Calculated properties

A (11-20) film of HfSe (about 9 Å thick, with Te for the outermost Se) was studied in PBEsol, where its ⟨d_NN⟩ equals 2.698 Å, its thickness between the outermost atoms equals 8.100 Å and its nearest-neighbor distance between a substituted site and the rest of the film equals 2.855 Å.
a NaCuCl₂(112̄0) slab in P3m1 (d_slab = 8.1 Å) was studied in PBE, where its ⟨d_NN⟩ equals 2.360 Å, its slab thickness between the outermost nuclei equals 6.773 Å and its minimum nearest-neighbour distance equals 2.243 Å.
Within PBE, the (110) face of aluminum arsenide (AlAs) (d_slab = 22.3 Å) is found to have a ⟨d_NN⟩ of 2.473 Å, a slab thickness between the outermost nuclei of 20.74 Å and a minimum nearest-neighbour distance of 2.447 Å.
Within r²SCAN, the (110) surface of SiO2 in C2221 (13.2 Å film) is found to have a ⟨d_NN⟩ of 1.581 Å, a slab thickness between the outermost nuclei of 11.57 Å and a minimum nearest-neighbour distance of 1.528 Å.
Within PBEsol, an InGa₂P₃(112̄0) slab in P3m1 (d_slab = 5.9 Å) is found to have a ⟨d_NN⟩ of 2.366 Å, a slab thickness between the outermost nuclei of 4.659 Å and a minimum nearest-neighbour distance of 2.317 Å.
Within PBEsol, a (001)-cut slab of nickel monosilicide (NiSi) (≈11 Å thick, Ni → Pd substitution at the outermost Ni sites) is found to have a ⟨d_NN⟩ of 2.275 Å, a thickness between the outermost atoms of 10.04 Å and a nearest-neighbor distance between a substituted site and the rest of the film of 2.402 Å.
a B20 chromium monosilicide(001) slab (d_slab = 6.8 Å) was studied in PBEsol (remark: doubtful), where its ⟨d_NN⟩ equals 2.302 Å, its slab thickness between the outermost nuclei equals 5.398 Å and its minimum nearest-neighbour distance equals 2.191 Å.
Within PBEsol, a SrAl₂Si₂(101̄1) slab in P3̄m1 (d_slab = 9.7 Å) is found to have a ⟨d_NN⟩ of 2.597 Å, a slab thickness between the outermost nuclei of 7.557 Å and a minimum nearest-neighbour distance of 2.393 Å.
The (100) surface of PbSiGe2 in Pmn21 (8.4 Å film) was studied in PBE, where its ⟨d_NN⟩ equals 2.515 Å, its slab thickness between the outermost nuclei equals 7.380 Å and its minimum nearest-neighbour distance equals 2.405 Å.
Within PBEsol, a NaMnSb(100) slab in P4/nmm (d_slab = 8.7 Å) (remark: not the ground state) is found to have a ⟨d_NN⟩ of 2.718 Å, a slab thickness between the outermost nuclei of 6.475 Å and a minimum nearest-neighbour distance of 2.533 Å.
a MgSc₂Ga₂(100) slab in P4/mbm (d_slab = 3.6 Å) was studied in PBEsol, where its ⟨d_NN⟩ equals 2.770 Å, its slab thickness between the outermost nuclei equals 2.049 Å and its minimum nearest-neighbour distance equals 2.767 Å.
The (001) face of titanium nitride (TiN) (d_slab = 6.3 Å) was studied in PBEsol, where its ⟨d_NN⟩ equals 2.042 Å, its slab thickness between the outermost nuclei equals 4.350 Å and its minimum nearest-neighbour distance equals 1.975 Å.